DFT results

Rb₂KTlI₄ (P2/m, #10), neutral Tl vacancy, 32-site supercell, all Δμ = 0 relative to the elemental phases
functional: r2SCAN+D3(BJ)
remark: doubtful: it includes the strain energy of another functional's geometry
defect formation energy: 2.51 eV

SrYAgSTe2 (Cmcm), neutral Y vacancy, 36-atom cell, from the pure elements
functional: DFT-PBEsol
remark: doubtful: the cell, or its vacuum, may be too small for this result
defect formation energy: 5.82 eV

Pd₇Ag₅ (Pmm2, #25), neutral Ag vacancy (next to 5 Ag and 7 Pd), 36-atom host supercell, Pd-rich regime
functional: PET-OMat-S (machine-learned potential)
defect formation energy: 1.10 eV

V₂WSi₆ (C222, #21), neutral W vacancy, 36-site supercell, all Δμ = 0 relative to the elemental phases
functional: PET-OMat-S (machine-learned potential)
defect formation energy: 2.96 eV

Tl2HgSiSe4 (I-42m), neutral H interstitial, 32-atom cell, from the pure elements
functional: BEEF-vdW
remark: doubtful: it includes the strain energy of another functional's geometry
defect formation energy: 1.32 eV

RhPt2Bi4 (C2/m), neutral Bi vacancy (5-fold site), 28-atom cell, from the pure elements
functional: DFT-r2SCAN
defect formation energy: 2.12 eV

Sc₂Se (P3̄m1, #164), neutral interstitial H, 27-site supercell, all Δμ = 0 relative to the elemental phases
functional: DFT-HSE06
remark: doubtful: it includes the strain energy of another functional's geometry
defect formation energy: -1.31 eV

Cd₅Zn₃Se₆Te₂ (R3m, #160), neutral Cd-on-Te antisite (next to 4 Cd), 48-site supercell, all Δμ = 0 relative to the elemental phases
functional: DFT-r2SCAN
defect formation energy: 2.37 eV

Ag₂Cu₃NiSn₂ (Pmm2, #25), neutral Ni-on-Ag antisite, 32-site supercell, all Δμ = 0 relative to the elemental phases
functional: DFT-HSE06
remark: doubtful: it includes the strain energy of another functional's geometry
defect formation energy: -0.34 eV

Ca4RhPd3 (P4/mmm), neutral Pd vacancy (site 1 of 3), 32-atom cell, from the pure elements
functional: DFT-PBEsol
defect formation energy: 0.83 eV

Mg₄Au₃Ga (P4/mmm, #123), neutral Mg vacancy (8-fold site), 32-site supercell, all Δμ = 0 relative to the elemental phases
functional: PET-OMat-S (machine-learned potential)
defect formation energy: 1.70 eV

Ta2NbNi3Al6 (Cm), neutral Ta vacancy (next to 7 Al, 5 Ni and 2 Ta), 36-atom cell, from the pure elements
functional: DFT-HSE06
remark: doubtful: it includes the strain energy of another functional's geometry
defect formation energy: 1.50 eV

AgIn2 (Fm-3m), neutral Ag vacancy, 24-atom cell, Ag-rich
functional: DFT-HSE06
remark: doubtful: it includes the strain energy of another functional's geometry
defect formation energy: 0.49 eV

KLiSO4 (P63), neutral O vacancy (2-fold site), 42-atom cell, from the pure elements
functional: revTPSS
remark: doubtful: it includes the strain energy of another functional's geometry
defect formation energy: 2.90 eV

TiPt₄Se₁₀ (P3̄m1, #164), neutral Pt self-interstitial, 45-site supercell, all Δμ = 0 relative to the elemental phases
functional: HSE06+D3(BJ)
remark: doubtful: it includes the strain energy of another functional's geometry
defect formation energy: 0.49 eV

BaPt₄Pd₈ (C2/m, #12), neutral Pd self-interstitial, 26-site supercell, all Δμ = 0 relative to the elemental phases
functional: r2SCAN+D3(BJ)-ATM
defect formation energy: 1.49 eV

NbRhP (Pnma, #62), neutral P-on-Nb antisite, 24-site supercell, all Δμ = 0 relative to the elemental phases
functional: DFT-HSE06
remark: doubtful: it includes the strain energy of another functional's geometry
defect formation energy: 2.42 eV

TiNi₉Si₂ (P4/mmm, #123), neutral Ni vacancy (site 2 of 4), 48-site supercell, all Δμ = 0 relative to the elemental phases
functional: DFT-PBEsol
defect formation energy: 1.72 eV

Hf₂TaNb₃C₆ (P3̄m1, #164), neutral C vacancy (next to 3 Hf and 3 Nb), 48-site supercell, all Δμ = 0 relative to the elemental phases
functional: r2SCAN+SOC
remark: doubtful
defect formation energy: 1.10 eV

Hf₂Zr₂N₃ (P1̄, #2), neutral Zr vacancy, 28-site supercell, all Δμ = 0 relative to the elemental phases
functional: PET-MAD-S 1.6 (machine-learned potential)
defect formation energy: 3.37 eV

MgCu₃Zn₉ (P1̄, #2), neutral Mg-on-Zn antisite (14-fold site), 26-site supercell, all Δμ = 0 relative to the elemental phases
functional: AM05
remark: doubtful: it includes the strain energy of another functional's geometry
defect formation energy: -0.04 eV

LaZr₂Ir₂ (I4/mmm, #139), neutral La-on-Zr antisite, 25-site supercell, all Δμ = 0 relative to the elemental phases
functional: r2SCAN-L
remark: doubtful: it includes the strain energy of another functional's geometry
defect formation energy: 1.33 eV

Ti₆IrGe₂ (P6̄2m, #189), neutral Ti vacancy (14-fold site), 27-site supercell, all Δμ = 0 relative to the elemental phases
functional: DFT-PBEsol
defect formation energy: 2.54 eV

WMoRuIr (Pmmm, #47), neutral Ir vacancy, 32-site supercell, all Δμ = 0 relative to the elemental phases
functional: DFT-HSE06
remark: doubtful: it includes the strain energy of another functional's geometry
defect formation energy: 4.15 eV